Formula; Space group; System; Method; Remark; Total spin moment per cell [Bohr magnetons]
Ti3V3C5N; P4/mmm; neutral V vacancy (next to 6 C), 48-atom cell; DFT-PBEsol; doubtful; 0.448